According to rev-vdW-DF2, PF3* on Al-terminated RuAl(100) (remark: an adsorbate has partly split; some starts fell apart, so it may be short-lived) has a shortest bond from adsorbate P to surface Al of 2.71 Å, a shortest bond from adsorbate F to surface Al of 1.79 Å and a longest F-P bond length within the adsorbate of 2.10 Å.